Calculated properties

Cs2SbOCl5 in I4mm by HSE06 (remark: doubtful) → harmonic mean of the directional hole effective masses 8.602 m_0
In2OsTi in F-43m by LAK → volume 18.3 Å3/atom
Nb3AlC in Pm-3m by HSE06 (remark: without LO-TO splitting) → highest Γ-point phonon frequency 699 cm-1
VB in I41/amd by PBEsol → electron-phonon resistivity at 300 K 12.3 micro-ohm cm; vs observed: VB (Cmcm): resistivity = 35 μΩ cm (293 K)